Simulation summary

According to HSE06, a chemically disordered alloy of NbP0.5V0.5O5 [Pnma] has a theoretical band gap with spin-orbit coupling of 3.63 eV, a theoretical least direct gap of 3.65 eV and a theoretical gap bowing of -0.49 eV.
According to HSE06, an oxygen-for-selenium substitution next to a tantalum-for-tungsten substitution (OSe–TaW) in 2H-tungsten diselenide [P63/mmc] has a binding energy (positive if they attract) (Fermi level at the valence band's top) of 0.40 eV, a binding energy (positive if they attract) (Fermi level at mid-gap) of 0.25 eV, a binding energy (positive if they attract) (Fermi level at the conduction band's bottom) of 0.25 eV and a binding energy (positive if they attract) (between neutral defects) of 0.40 eV.
At the r2SCAN level, the (101) surface plane of tetragonal Cu2ScSi2 [I4/mmm] (outermost layer Cu, subsurface Si) shows a work function of 4.84 eV.
At the HSE06 level, the (100) surface plane of monoclinic Mg(ClO4)2·2H2O [C2/m] (outermost layer O, subsurface O and 2 H, from the bulk band edges) shows an ionization potential of 9.36 eV.